Computed values

* zirconium diphosphide (ZrP2) in #62, H_i center: DFT (r2SCAN) binding energy of one added H atom -1.18 eV, volume that one added H atom takes up 6.9 Å³, change of the cell's net moment with one H atom added 0.00 μB
* Ir5ZnAl3Si in #12, H_i center: DFT (r2SCAN) (remark: in a cell of 20 atoms) binding energy of one added H atom -1.05 eV, volume that one added H atom takes up 4.4 Å³
* Ni2IrPd7 in #123, H_i center: DFT (r2SCAN) binding energy of one added H atom 0.07 eV, volume that one added H atom takes up 3.7 Å³, change of the cell's net moment with one H atom added -0.91 μB, net moment lost on adding one H atom 0.91 μB
* Lu3Y4Pd4 in #127, H_i center: DFT (r2SCAN) binding energy of one added H atom 1.04 eV, volume that one added H atom takes up 1.3 Å³, change of the cell's net moment with one H atom added -1.49 μB
* ZrTiZn4 in #216, H_i center: DFT (r2SCAN) binding energy of one added H atom -0.11 eV, volume that one added H atom takes up 3.0 Å³, change of the cell's net moment with one H atom added -0.83 μB, net moment lost on adding one H atom 0.83 μB
* Ba3TiCo11As36 in #147, H_i center: DFT (r2SCAN) binding energy of one added H atom -0.56 eV, volume that one added H atom takes up 3.8 Å³, change of the cell's net moment with one H atom added -0.21 μB
* La6Pd16Al7 in #225, H_i center: DFT (r2SCAN) binding energy of one added H atom 1.27 eV, volume that one added H atom takes up -0.7 Å³, change of the cell's net moment with one H atom added -1.05 μB
* Y8Bi7Te9 in #25, H_i center: r²SCAN+rVV10 binding energy of one added H atom -0.73 eV, volume that one added H atom takes up 5.4 Å³, change of the cell's net moment with one H atom added 0.00 μB
* ThMg2 in #227, H_i center: DFT (r2SCAN) binding energy of one added H atom 0.51 eV, volume that one added H atom takes up 4.1 Å³, change of the cell's net moment with one H atom added 0.00 μB
* LiPdIn2 in Fm-3m, interstitial H: r²SCAN+rVV10 binding energy of one added H atom -0.94 eV, volume that one added H atom takes up 8.7 Å³, change of the cell's net moment with one H atom added 0.00 μB
* VSiO3 in #148, H_i center: r²SCAN+U binding energy of one added H atom -2.67 eV, volume that one added H atom takes up 2.2 Å³, change of the cell's net moment with one H atom added 1 μB
* NbNiSn in #216, H_i center: DFT (r2SCAN) binding energy of one added H atom -0.48 eV, volume that one added H atom takes up 4.9 Å³, change of the cell's net moment with one H atom added 0.00 μB